Computed values

We ran DFT (PBE) on the (100) surface of WRuO4 (Cmmm) (6.8 Å film) and found that its workfunction is 5.51 eV.
We ran DFT-LDA on BaMnGe(100) (P4/nmm) (d_slab = 5.9 Å) (remark: doubtful: this method may have relaxed the cell to another structure than the given one) and found that its workfunction is 2.55 eV.
When a sheet of ZrTe2 (P-3m1) (4 layers) is calculated with DFT-LDA, the workfunction is 5.16 eV.
We ran r2SCAN meta-GGA on MgAl5(010) (C2/m) (d_slab = 8.8 Å) and found that its workfunction is 3.67 eV.